{"formula": "Pb4S2SeTe", "sg": "C2/m", "xc": "revTPSS", "remark": "doubtful", "hole mass (harmonic mean over directions) [m_e]": 0.134}
{"formula": "Ba4SnPbO8", "sg": "P2/m", "xc": "DFT (PBE)", "hole mass (harmonic mean over directions) [m_e]": 1.759, "shear modulus (Hill average) [GPa]": 32.86, "Young's modulus (Hill average) [GPa]": 87.16, "highest zone-centre vibration of the computed cell [cm⁻¹]": 526.2, "energy of mixing from Ba2PbO4 and Ba2SnO4 in the Pbam structure [meV/atom]": 3.371, "Poisson's ratio (Hill average)": 0.326}
{"formula": "InAl4P2As3", "sg": "R3m", "xc": "DFT (PBE)", "hole mass (harmonic mean over directions) [m_e]": 0.278}
{"formula": "hexagonal Y2SSe2", "sg": "P-6m2, #187", "xc": "DFT (PBE)", "hole mass (harmonic mean over directions) [m_e]": 0.298, "shear modulus (Hill average) [GPa]": 15.36, "Young's modulus (Hill average) [GPa]": 42.24, "elastic constant C11 [GPa]": 88.52, "elastic constant C12 [GPa]": 71.77}
{"formula": "Na3Li5O4", "sg": "P-43m", "xc": "DFT (PBEsol)", "remark": "doubtful", "hole mass (harmonic mean over directions) [m_e]": 1.566}
{"formula": "orthorhombic Cs2Ag2I3Cl3", "sg": "Fmm2, #42", "xc": "DFT-LDA", "remark": "doubtful: the gap is so narrow that the bands may be inverted", "hole mass (harmonic mean over directions) [m_e]": 0.265}
{"formula": "tetragonal CdTeMoO6", "sg": "P-421m, #113", "case": "2D sheet, 1 layer", "xc": "PBE+D3(BJ)", "remark": "doubtful", "hole mass (harmonic mean over directions) [m_e]": 7.981}
{"formula": "monoclinic In3GaP4", "sg": "Cm, #8", "xc": "DFT (PBEsol)", "hole mass (harmonic mean over directions) [m_e]": 0.133}